First-principles data

* hydroxylated (101) surface of α-cristobalite SiO<sub>2</sub> with 4.9 single silanol groups nm⁻², etch step (*NH)3SiF + HCl(g) → (*NH)2SiClF + *NH2 (HCl breaking the Si-N back bond; NH in place of three of the site's O neighbours), periodic surface cell, 1.63 nm² in area: RPBE//r2SCAN+rVV10 (remark: not checked against measurements) adsorption energy before reaction (negative if bound) -0.17 eV, reaction energy referenced to the separated reactants 0.59 eV, reaction energy relative to the separated reactants, at the most favorable site found 0.30 eV